DFT results

Crystal; System; Method; Remark; Result
a-GaZnO (Ga:Zn = 1:1); "O atom (bonded to 2 Ga and 2 Zn; to 2 Ga and 1 Zn without the defect; 2.58 Å from the defect) at interstitial H (charge -1; as H on metal; nearest metals Zn at 1.6 Å, Zn at 2.2 Å, Zn at 2.4 Å, Zn at 2.8 Å and Ga at 2.8 Å)"; r²SCAN; "such values missed their lab check; a learned potential made the glass; usually not the lowest form at this charge; includes a lasting rearrangement of the glass"; "electric quadrupole coupling constant C_Q of the O-17 nucleus -4.62 MHz; EFG asymmetry parameter η 0.43"
interstitial H near the interface of Si2N2O on Si(001); 1.0 Å into the Si from interface 1, bonded to 1 Si at charge +1, bonded to 1 Si at charge -1; HSE; "one site in one model; its depth differs with its charge"; "total spin magnetization in charge state -1 0.00 μ_B; nearest-neighbor distance of the H atom, to Si, charge state -1 1.601 Å; Q(H) from IAO analysis, charge state -1 -0.21 e"